Calculated properties

HISS predicts that the (100) surface of Ga5As3Sb2 in I-4m2 (6.2 Å film) has an ionization potential (IP) of 5.26 eV.

LDA gives monoclinic manganese gallate(1 1 0) in C2/m, #12 (8.6 Å thick film) (remark: not the ground state) an ionization potential (IP) of 4.60 eV.

r2SCAN gives rhombohedral magnesium nitride(11-20) in R-3c, #167 (5.4 Å thick film) an ionization potential (IP) of 2.91 eV.

LDA predicts that tetragonal LiTlSe2(1 1 0) in I-42d, #122 (4.2 Å thick film) has an ionization potential (IP) of 5.79 eV.